We ran DFT-r2SCAN on WRu2Os (Ama2, #40) and found that its bulk modulus is 355 GPa.